First-principles data

ScCu₉In₂ [C2/m, #12] | r2SCAN+D3(BJ) | density of states within about 0.4 eV of the Fermi level 0.455 states/eV per atom
WTiMo₂Se₈ [Cm, #8], N_Se center (site 4 of 8), 1-in-16 replacement | rVV10 (remark: doubtful: this method may have relaxed the cell to another structure than the given one) | density of states within about 0.4 eV of the Fermi level 0.383 states/eV per atom
Nb₂VW₉ [Immm, #71] | r2SCAN+SOC (remark: doubtful: the average over energy may be far from the value at the Fermi level itself, and can even change the other way) | density of states within about 0.4 eV of the Fermi level 0.406 states/eV per atom
Ti₃ZnN [Cmcm, #63], C_N center, 1-in-6 replacement | r²SCAN | density of states within about 0.4 eV of the Fermi level 0.655 states/eV per atom
Cd₂SnSiAs₄ [I4̄2m, #121], Ag_Cd center, 1-in-8 replacement | HSE12s | density of states within about 0.4 eV of the Fermi level 0.163 states/eV per atom
Ba₂Sr₂Cu [P4/mmm, #123], Cuᵢ[0] center, supercell of 30 atoms | HSE06 | density of states within about 0.4 eV of the Fermi level 0.870 states/eV per atom
Ba₂Mg₆Sn₃ [P31m, #157] | MN15-L | density of states within about 0.4 eV of the Fermi level 0.371 states/eV per atom
NiAs-type TiS, Br_S center, 1-in-18 replacement | r2SCAN+SOC | density of states within about 0.4 eV of the Fermi level 0.630 states/eV per atom
LaIrAs₂ [R3̄m, #166] | PBEsol | density of states within about 0.4 eV of the Fermi level 0.136 states/eV per atom
Y₃Pd₁₂Bi [P4/mmm, #123], Yᵢ[0] center, supercell of 32 atoms | AM05 | density of states within about 0.4 eV of the Fermi level 0.317 states/eV per atom
Cu₃AsS₄ [I4̄2m, #121], Fe_Cu center (site 1 of 2), 1-in-12 replacement | PBEsol | density of states within about 0.4 eV of the Fermi level 0.356 states/eV per atom | spin polarisation near the Fermi level -1.09 % | net spin moment of the cell 1.966 μB | largest spin moment on one atom 1.670 μB
CaLa₂CoO₆ [R3̄, #148], Zr_La center, 1-in-8 replacement | vdW-DF-C09 | density of states within about 0.4 eV of the Fermi level 0.436 states/eV per atom | spin polarisation near the Fermi level -66.06 % | net spin moment of the cell 2.996 μB | largest spin moment on one atom 0.694 μB
RuIrNi₂Al₄ [R3̄m, #166], Pt_Ir center, 1-in-4 replacement | HSE06 | density of states within about 0.4 eV of the Fermi level 0.385 states/eV per atom
TiCrAl₆ [P4/mmm, #123] | r²SCAN | density of states within about 0.4 eV of the Fermi level 0.366 states/eV per atom | spin polarisation near the Fermi level -24.70 % | largest spin moment on one atom 2.798 μB
TaW₃Mo₂N₆ [Cm, #8] | r²SCAN | density of states within about 0.4 eV of the Fermi level 0.473 states/eV per atom
Pd5Au4Ag2 [P-1], Pt substituting for Ag, 1 in 6 | HSE06 | density of states within about 0.4 eV of the Fermi level 0.407 states/eV per atom
TaIr₅Al₄ [P4/mmm, #123], Nb_Ta center, 1-in-4 replacement | HSE06 | density of states within about 0.4 eV of the Fermi level 0.151 states/eV per atom
Ag2SbTe2Se [Cmc21] | TM | density of states within about 0.4 eV of the Fermi level 0.661 states/eV per atom
MgLa2Ni4Ge3 [P-4m2], neutral Ge interstitial, 30-atom cell | r²SCAN (remark: doubtful: a label or description may not fit the structure that was computed) | density of states within about 0.4 eV of the Fermi level 0.593 states/eV per atom
AgBrCl, v_Ag[0] center in a sheet, supercell of 36 atoms | r2SCAN+SOC | density of states within about 0.4 eV of the Fermi level 0.695 states/eV per atom
BaLaTe2 [P4/mmm], Se substituting for Te (next to 4 Ba and 2 La), 1 in 16 | r²SCAN | density of states within about 0.4 eV of the Fermi level 0.546 states/eV per atom
W9Sn2Pt16 [C2], far pair | PBEsol | density of states within about 0.4 eV of the Fermi level 0.606 states/eV per atom | interaction energy of the pair (negative for attraction) 0.196 eV
Ba₂PdCuAl₆ [R3̄m, #166], v_Cu[0] center, supercell of 40 atoms | HSE06 | density of states within about 0.4 eV of the Fermi level 0.272 states/eV per atom
NbMoS2Se2 [P3m1], I substituting for Se (next to 3 Nb), 1 in 8 | optB88-vdW | density of states within about 0.4 eV of the Fermi level 0.306 states/eV per atom